Computed values

crystal	system	functional	remark	result
atomic fluorine adsorbed on the silicon-terminated (111) surface of CoSi₂	F coverage 10.1 atoms/nm² (5 per cell), most weakly bound adatom at its most stable site, the rest staying adsorbed	rev-vdW-DF2	-	F vib. freq. (fixed host, min. of 3 modes) 18 cm⁻¹; second lowest of the three F normal-mode frequencies in a rigid host 96 cm⁻¹; frozen-host frequency of the hardest of the three vibrational modes of the fluorine atom 642 cm⁻¹
F absorbed interstitially below the stepped Mo(321) surface	most favorable subsurface site in the 2.15–4.3 Å depth range for the most weakly adsorbed atom at a coverage of 5.4 F atoms per nm² (3 per supercell), the rest left on the surface	rev-vdW-DF2	-	F vib. freq. (fixed host, min. of 3 modes) 334 cm⁻¹; second lowest of the three F normal-mode frequencies in a rigid host 508 cm⁻¹; frozen-host frequency of the hardest of the three vibrational modes of the fluorine atom 538 cm⁻¹
one additional F atom incorporated in an amorphous MoN matrix	individual cell, minimum-energy site, local environment: Mo at 2.08, 2.22, 2.40 Å	r2SCAN	a most stable site has a host atom moved to another place, and a lower one may have been missed; a learned potential made the glass	ω_min of the three F vibrational modes in the frozen-host approximation 218 cm⁻¹; middle of the three F normal-mode frequencies in a rigid host 297 cm⁻¹; F vib. freq. (highest of 3, fixed host) 401 cm⁻¹
interstitial fluorine just below the Al/Co-terminated (110) surface of CoAl	most stable subsurface site within 2.15 Å of the surface, 1.5 F per nm²	rev-vdW-DF2	-	F vib. freq. (fixed host, min. of 3 modes) 282 cm⁻¹; second lowest of the three F normal-mode frequencies in a rigid host 324 cm⁻¹; frozen-host frequency of the hardest of the three vibrational modes of the fluorine atom 459 cm⁻¹